Computed values

TaSi4C3Ge2 [R3m, No. 160]; rev-vdW-DF2; density of states within about 0.2 eV of the Fermi energy 0.344 states/eV per atom
W3ReS8 [P-6m2, No. 187]; PBE+D3(BJ); density of states within about 0.4 eV of the Fermi energy 0.248 states/eV per atom
Hf2Ge [I4/mcm, No. 140], (100) in-plane biaxial strain of +3%; PET-MAD-S 1.6 (machine-learned potential); cell volume per atom 19.9 Å^3/atom
Si2CGe [P3m1, No. 156]; DFT-PBE; density of states within about 0.4 eV of the Fermi energy 0.205 states/eV per atom